DFT results

Compound & Symmetry & System & Method & Result \\
\hline
monoclinic Mo$_{3}$Al$_{4}$Si$_{2}$(11$\bar{2}$) surface & C2 & - & r²SCAN & γ$_{surf}$ 2.12 J/m2 \\
rhombohedral Sb$_{4}$Te$_{3}$ & R$\bar{3}$m & gap: HSE06, wavelength: 193, period: 100, width: 30, height: 150 & Meep, on r2SCAN & extinction ratio of the wire grid at 193 nm 12.0 dB; WGP transmittance at 193 nm 24 % \\
monoclinic Cu$_{2}$ZnSiTe$_{3}$S & Cm & temperature: 300, mass of: Te, mass: 79.0 & Boltzmann equation in r2SCAN, with Te's mass set to 79 & directionally averaged κ$_{L}$ at 300 K from the r2SCAN phonon BTE with one element's mass altered 5.69 W m⁻¹ K⁻¹; maximum directional κ$_{L}$ at 300 K from the r2SCAN phonon Boltzmann transport equation with one element's mass modified 5.88 W m⁻¹ K⁻¹; smallest principal component of the lattice thermal conductivity tensor at 300 K from the Boltzmann transport equation with r²SCAN and a modified mass for one element 5.44 W m⁻¹ K⁻¹; lattice thermal conductivity anisotropy κ$_{max}$/κ$_{min}$ at 300 K with one element's mass changed (BTE, r2SCAN) 1.08; direction-averaged κ$_{L}$ at 300 K without isotope scattering (r2SCAN phonon BTE, modified atomic mass for one element) 5.75 W m⁻¹ K⁻¹; r²SCAN BTE mode-averaged phonon linewidth normalized by frequency at 300 K with mass substitution on one element 2.02 % \\
chalcopyrite CaGeN$_{2}$ & - & - & HSE & computed energy gap 3.91 eV \\
Sr3Rh(CN)3 & P63/m & - & r²SCAN & mass per unit volume 3.97 g/cm³; signed distance to the hull of all other phases (positive above) -46 meV atom⁻¹; cohesive energy 5.54 eV atom⁻¹ \\
orthorhombic ScTi$_{2}$N$_{2}$ & Immm & - & r²SCAN & enthalpy of formation -1.70 eV atom⁻¹ \\
orthorhombic Co$_{6}$Al$_{5}$Si & Cmmm & - & r2SCAN+DMFT at 600 K with a fixed double counting & sensitivity of the electrical resistivity to a factor-of-ten decrease in the assumed scattering rate 78 % \\
LiCdInSe3 & Cm & - & r2SCAN+rVV10 & net magnetic moment μ 0.00 Bohr magnetons per atom \\
tetragonal KCoO$_{2}$ & P4/nmm & - & r²SCAN & enthalpy of formation -1.46 eV atom⁻¹ \\
trigonal MgCd$_{2}$O$_{3}$(01$\bar{1}$1) surface & P$\bar{3}$m1 & - & r²SCAN & γ$_{surf}$ 1.02 J/m2 \\
YTa2N4 & Cmcm & - & r²SCAN & highest zone-centre vibrational wavenumber excluding the longitudinal-optical (LO) shift 742 cm⁻¹; minimum optical vibrational frequency 70 cm⁻¹; phonon ω$_{rms}$ 415 cm⁻¹ \\
monoclinic Co$_{3}$In$_{2}$O$_{8}$ & C2/m & - & r²SCAN & enthalpy of formation -1.47 eV atom⁻¹ \\
monoclinic Hf$_{2}$Zr$_{2}$C$_{3}$ & C2/c & - & phonons alone in PBEsol, at 300 K & electron MFP at 300 K 12.1 nm \\
cubic Zn$_{3}$MnSe$_{4}$ & P$\bar{4}$3m & - & r2SCAN+rVV10 & B$_{0}$ 64 GPa \\
monoclinic Cu$_{2}$HgSiTe$_{2}$Se$_{2}$ & C2 & - & r²SCAN & enthalpy of formation -0.24 eV atom⁻¹ \\
monoclinic AgGaSeS & Cc & - & r²SCAN & enthalpy of formation -0.58 eV atom⁻¹ \\